First-principles data

NiSi in Pnma, no. 62, isolated 0.84 nm thick (001) slab, 12 atomic layers, both faces Si-terminated and cut 0.59 Å above the next Ni layer, with 5.9 F atoms/nm² adsorbed in an ordered layer on the top face
functional: r2SCAN
relaxed interlayer spacing d_1,2 (layers numbered from the top): 0.644 Å
relaxed interlayer spacing d_2,3 (layers numbered from the top): 0.594 Å
relaxed interlayer spacing d_3,4 (layers numbered from the top): 0.460 Å